Simulation summary

Si-doped InGaZnO4 (R3m, 25% of In sites substituted, 3.1×10²¹ cm⁻³), host crystal with unmixed Ga and Zn layers at its undoped r2SCAN lattice constants, regularly spaced neutral dopants, without spin-orbit effects
functional: r²SCAN
remark: the same calculation in HSE06 missed its lab check
Fermi level position with respect to the valence band edge (EF − Ev): 3.379 eV
upward shift of the absorption onset energy: 1.635 eV
optical effective mass of electrons m*_opt: 0.719 m_e
unscreened Drude plasma energy: 2.43 eV

ZnO:Nb (P6₃mc) with [Nb] = 8.8×10²⁰ cm⁻³ (2.08% of Zn sites), periodic array of neutral dopants, at the undoped r2SCAN lattice, site symmetry m, no spin-orbit coupling
functional: TASK on r2SCAN geometries
remark: the same calculation in HSE06 missed its lab check; another form is close in energy, and other methods may prefer it; the Fermi level is uncertain; dopant states pin the Fermi level, so the carrier count is an estimate
Fermi level position with respect to the valence band edge (EF − Ev): 3.278 eV
upward shift of the absorption onset energy: 1.371 eV

P-4m2 phase of Si3Ge with arsenic substituted for 2.08% of its silicon atoms (7.5×10²⁰ dopants per cm³), ordered alloy, periodic array of neutral dopants, site beside 2 Si and 2 Ge, at the undoped r2SCAN lattice, site symmetry mm2, no spin-orbit coupling
functional: r²SCAN
remark: the same calculation in HSE06 missed its lab check; another form is close in energy, and other methods may prefer it; the sampled k-points may miss some valleys
Fermi level position with respect to the valence band edge (EF − Ev): 0.935 eV
optical effective mass of electrons m*_opt: 0.453 m_e
unscreened Drude plasma energy: 1.51 eV

In2O3 (Ia-3) with Hf on 3.12% of the In sites (9.5×10²⁰ cm⁻³), periodic array of neutral dopants, site beside 6 O, at the undoped r2SCAN lattice, site symmetry 2, no spin-orbit coupling
functional: TASK on r2SCAN geometries
remark: the same calculation in HSE06 missed its lab check; another form is close in energy, and other methods may prefer it
Fermi level position with respect to the valence band edge (EF − Ev): 3.804 eV
upward shift of the absorption onset energy: 1.150 eV
optical effective mass of electrons m*_opt: 0.404 m_e
unscreened Drude plasma energy: 1.80 eV

H-substituted SnO2 (P42/mnm, O-site dopant fraction x = 2.08%, N_H = 1.1×10²¹ cm⁻³), periodic neutral impurities, r2SCAN lattice of the undoped host, spin-orbit coupling neglected
functional: LAK on r2SCAN geometries
remark: the same calculation in HSE06 missed its lab check; the Fermi level is uncertain
Fermi level position with respect to the valence band edge (EF − Ev): 3.331 eV
upward shift of the absorption onset energy: 1.329 eV

cubic In2O3 (Ia-3) doped with 1.9×10²¹ cm⁻³ Hf (6.25% of the In sites), uncharged dopants in a regular array, each next to 6 oxygen atoms, r2SCAN lattice as before doping, point symmetry 2 at the dopant, SOC ignored
functional: LAK on r2SCAN geometries
remark: the same calculation in HSE06 missed its lab check; another form is close in energy, and other methods may prefer it
Fermi level position with respect to the valence band edge (EF − Ev): 3.661 eV
upward shift of the absorption onset energy: 1.771 eV
optical effective mass of electrons m*_opt: 0.480 m_e
unscreened Drude plasma energy: 2.34 eV

4H-SiC (P63mc) with As on 2.08% of the C sites (1.0×10²¹ cm⁻³), periodic array of neutral dopants, site beside 4 Si (hexagonal), at the undoped r2SCAN lattice, site symmetry 3m, no spin-orbit coupling
functional: HSE06 on r2SCAN geometries
remark: this method missed its lab check; another form is close in energy, and other methods may prefer it; the Fermi level is uncertain
Fermi level position with respect to the valence band edge (EF − Ev): 3.304 eV

4H-SiC (space group P6₃mc) with 0.781% of the C atoms replaced by As (3.8×10²⁰ cm⁻³), periodic supercell, dopant charge state q = 0, h site next to 4 Si, undoped r2SCAN cell parameters, site point group 3m, SOC not included
functional: TASK on r2SCAN geometries
remark: the same calculation in HSE06 missed its lab check; another form is close in energy, and other methods may prefer it
Fermi level position with respect to the valence band edge (EF − Ev): 3.060 eV